| compound | space group | method | electron effective mass [m0] |
|---|---|---|---|
| Sc2Se2Te | R3m | optB88-vdW | 0.51 |